1. a-InGaZnO (In:Ga:Zn = 3:1:2), In atom (neighbours O at 2.15, 2.16, 2.20, 2.26 and 2.27 Å; H at 1.78 Å; nearest metal Ga at 3.13 Å; 1.78 Å from the defect) at interstitial H (charge -1; as H on metal; nearest metals In at 1.8 Å, Zn at 1.8 Å, In at 2.8 Å, Zn at 2.8 Å and Zn at 3.0 Å): DFT-r2SCAN (remark: such values missed their lab check, which had only other elements; a learned potential made the glass; usually not the lowest form at this charge; includes a lasting rearrangement of the glass) indium-115 quadrupolar coupling C_Q -267 MHz, quadrupolar asymmetry parameter η_Q 0.47